DFT results

crystal	space group	system	functional	remark	substitution energy [eV]
Pt7Cu	Fm-3m	point defect Au_Pt (next to 12 Pt), site fraction 1/28	optB86b-vdW	doubtful: it includes the strain energy of another functional's geometry	0.52
ordered PbS0.4Te0.6	C2/m	point defect As_Te (site 1 of 2), site fraction 1/9	PET-MAD-S 1.6 (machine-learned potential)	-	0.84
B20 RuGe	-	point defect Cu_Ru, site fraction 1/16	TM	doubtful: it includes the strain energy of another functional's geometry	0.68
TiV2MoN4	P3m1	Ta substituting for Mo, 1 in 4	DFT (r2SCAN)	-	-1.53
Ni3Sb2As2	P21/c	point defect Ag_Ni (8-fold site), site fraction 1/12	hybrid DFT (HSE06)	doubtful: it includes the strain energy of another functional's geometry	1.90
Co3PtAl4	P4/mmm	point defect Ge_Al, site fraction 1/16	r2SCAN+SOC	doubtful: it includes the strain energy of another functional's geometry	1.52
Ca5Ga2Al	Fmmm	point defect Zn_Ga, site fraction 1/8	DFT-LDA	doubtful: it includes the strain energy of another functional's geometry	0.65
ordered Mg0.125Cd0.75Zn0.125Se	I-4m2	point defect S_Se (next to 3 Cd and 1 Mg), site fraction 1/16	SevenNet-l3i5 (machine-learned potential)	doubtful	-0.11